Within DFT-PBEsol, a neutral Pd vacancy (next to 2 Mg, 8 Pd and 2 Pt) in Mg2Pt3Pd8 [P-1] (26-atom cell) is found to have a density of states within about 0.4 eV of the Fermi level of 1.024 states/eV per atom.
Within DFT-PBEsol, Hg_Al (site 2 of 3) in Al3B5P5As3 [P3m1, trigonal] (1 out of 9) is found to have a density of states within about 0.4 eV of the Fermi level of 0.095 states/eV per atom.